Simulation summary

Calculations on C₁₂H₂₈N₆NiS₂ (P-1) with r2SCAN+rVV10 yield a net magnetization of 0.04 μB/atom. With r²SCAN, we obtain for Ta2Nb2Pd (I4/mmm) an interband part of Im ε(ω) at a photon energy of 0.5 eV of 118, an interband part of Im ε(ω) at a photon energy of 0.75 eV of 65, an interband part of Im ε(ω) at a photon energy of 1 eV of 64, an interband part of Im ε(ω) at a photon energy of 1.25 eV of 49, an interband part of Im ε(ω) at a photon energy of 1.5 eV of 37 and an interband part of Im ε(ω) at a photon energy of 2 eV of 29. Calculations on FeSi₄As₄ (P1) with r²SCAN yield a B0 of 100 GPa. Calculations on GaScGe₂ (I4/mmm) with r²SCAN yield an average Sc Bader charge of 1.44 e, an average Ga Bader charge of -0.21 e and an average Ge Bader charge of -0.62 e.